| Formula | Symmetry | Functional | Remark | Direct absorption onset at α = 1 μm⁻¹ [eV] | Theoretical blueshift of the absorption onset from the bandgap [eV] | Direct absorption onset at α = 10 μm⁻¹ [eV] | Direct optical absorption coefficient α at λ = 589 nm [per μm] | Theoretical maximum power conversion efficiency of a 0.5 μm thick solar cell from direct absorption [%] |
|---|---|---|---|---|---|---|---|---|
| Mg2GaVO6 | R3 | r2SCAN shifted to the HSE06 gap | - | 3.67 | 0.03 | 4.03 | 0.00 | 0.6 |
| K4MgF6 | No. 167 | r2SCAN shifted to the HSE06 gap | - | 8.41 | 0.07 | 9.18 | 0.00 | 0.0 |
| C12H11IN2O | No. 2 | r2SCAN+rVV10 shifted to the HSE06 gap | - | 4.04 | 0.09 | 4.07 | 0.00 | 0.0 |
| Cs2ScBr5 | No. 107 | r2SCAN+rVV10 shifted to the HSE06 gap | - | 4.96 | 0.13 | 5.12 | 0.00 | 0.0 |
| Sr3Mn2O8 | No. 166 | r2SCAN+U shifted to the HSE06 gap | - | 3.64 | 0.01 | 3.76 | 0.00 | 0.7 |
| C10H10Cl2N2Si | No. 2 | r2SCAN+rVV10 shifted to the HSE06 gap | - | 3.69 | 0.12 | 3.97 | 0.00 | 0.6 |
| cadmium sulfite | No. 14 | r2SCAN shifted to the HSE06 gap | - | 5.26 | 0.34 | 5.56 | 0.00 | 0.0 |
| NaPr3Ge4O13 | P-1 | r2SCAN shifted to the HSE06 gap | 4f levels left out | 5.59 | 0.33 | 6.47 | 0.00 | 0.0 |
| Ca2AgGaF8 | Cmmm | r2SCAN shifted to the HSE06 gap | - | 6.04 | 1.56 | 8.35 | 0.00 | 0.0 |
| CaAu2F12 | No. 115 | r2SCAN+rVV10 shifted to the HSE06 gap | - | 3.98 | 0.18 | 4.24 | 0.00 | 0.1 |
| Cu2BeBr4 | No. 121 | r2SCAN shifted to the HSE06 gap | - | 3.68 | 0.06 | 5.06 | 0.00 | 0.6 |
| CsVO2(NO3)2 | No. 19 | r2SCAN shifted to the HSE06 gap | - | 3.19 | 0.03 | 3.96 | 0.00 | 1.3 |
| H14SiC4N2F6 | No. 2 | r2SCAN+rVV10 shifted to the HSE06 gap | - | 9.42 | 0.19 | 9.59 | 0.00 | 0.0 |
| AgInBr4 | No. 112 | r2SCAN+rVV10 shifted to the HSE06 gap | - | 3.32 | 0.02 | 4.14 | 0.00 | 2.1 |
| CuZrF6·4H2O | No. 14 | r2SCAN+rVV10 shifted to the HSE06 gap | - | 7.40 | 2.42 | 7.49 | 0.00 | 0.0 |
| C20H14F4I2N4O2 | No. 2 | r2SCAN+rVV10 shifted to the HSE06 gap | - | 4.49 | 0.25 | 4.82 | 0.00 | 0.0 |